Simulation summary

compound & symmetry & theory & remark & heat of formation [eV atom⁻¹] \\
\hline
Al1 Ga1 S3 & R3c & r²SCAN & - & -0.93 \\
C₇NH₃Se & P1 & rVV10 & - & 0.04 \\
Ca4 Cd1 O5 & C2/m & SevenNet-l3i5 (machine-learned potential) & - & -2.59 \\
S1 Sb6 Se6 Te2 & Cm & r2SCAN+D3(BJ) & - & -0.25 \\
Ge4 Ir1 & Ccce & r2SCAN+SOC & doubtful: it includes the strain energy of another functional's geometry & -0.02 \\
ordered PbS₀.₇₅Se₀.₂₅ & P2₁/m & MS0 & doubtful: it includes the strain energy of another functional's geometry & -0.50 \\
Co6 Fe1 Mn1 Ni6 & P-6 & r²SCAN & - & -0.06 \\
Ge4 Ni1 Pt3 Ti4 & P-4m2 & MACE-MPA-0 (machine-learned potential) & - & -0.79 \\